Cu4CdHgSn2Te8 [No. 38] was studied in HSEsol (remark: doubtful: it includes the strain energy of another functional's geometry), where its energy of mixing from Cu2CdSnTe4 and Cu2HgSnTe4 in the I-42m structure equals -0.072 meV/atom.